| Crystal | Case | Functional | Remark | Result |
|---|---|---|---|---|
| InGaZnO4 (amorphous, quench rate = 270 K/ps) | O atom (bonded to 2 Ga and 1 Zn at 1.89 to 2.02 Å), defect-free, quenched sample 8 | r2SCAN with semicore states | such values missed their lab check; a learned potential made the glass | C_Q (e²qQ/h) of ¹⁷O 4.89 MHz |
| gaseous CF2O | - | PBE0-D3(BJ) | - | d(C-O) 1.17 Å; d(C-F) 1.31 Å |
| conversion of adsorbed TiF2 and adsorbed hydrogen into adsorbed TiF and adsorbed HF on Si/Ti-terminated Ti5Si3(0001) | - | r2SCAN+rVV10//rev-vdW-DF2 | the same calculation in rev-vdW-DF2 missed its lab check; run without spin, with rev-vdW-DF2's change with spin added; the program warned about an electronic state | barrier height from the separately adsorbed reactants 3.38 eV |
| bare RuAl(110) | In atom (in CH3In; bonded to C, and to 2 Ru and 2 Al of the surface) of reacted InMe3 (split into CH3In (on Al and Ru) and 2 × CH3 (on Al and Ru)), coverage 1.00 per nm² | r2SCAN ΔSCF on r2SCAN+rVV10 geometries | its lab check passed, but had no case like this; its calibration, in a metal, may not carry over; other products may be lower | binding energy Eb of the indium 3d5/2 level with respect to the Fermi energy after calibration to one experimental line 443.75 eV |
| Si0.5Ge0.5(100)-(2×1), with one H on each dimer atom, then modified (added HF: 1.6 per nm²) | recoil ejection of F from the surface, kick along the outward normal to the F atom, which has 1 F-Si bond to the surface and lies 0.23 Å below the highest atom, 1.22 nm² cell at 0 K | RPBE on r2SCAN geometries | not checked against measurements | vertical dissociation energy for removing a neutral fluorine atom at fixed geometry 5.98 eV |
| TiF2* ⟶ TiF* + F* at the Al-terminated (110) facet of γ-phase TiAl | - | RPBE//rev-vdW-DF2 | this method puts whole depositions too far uphill; may include the slab's own magnetism | reaction energy for separately adsorbed reactants and products 0.74 eV |
| gas-phase dissociation LaH(NHMe)2 → LaH(NHMe) + NHMe | - | r2SCAN-D4//ωB97X-D3(BJ) | not checked against measurements | BDE at 0 K 3.55 eV |
| *CH2CCCHCHC → *CHCCCHCHC + *H on the Ni/Si-terminated NiSi(111) facet | - | r2SCAN+rVV10//rev-vdW-DF2 | the same calculation in rev-vdW-DF2 missed its lab check | activation barrier relative to the adsorbed reactant 1.50 eV |